Simulation summary

With GGA-PBEsol, we obtain for the (110) surface of HfTiC2 in P4/mmm (4.5 Å film) an average nearest-neighbor distance ⟨d_NN⟩ of 2.131 Å, a height difference between the highest and lowest nuclei in the film of 2.246 Å and a closest atom–atom distance of 2.026 Å.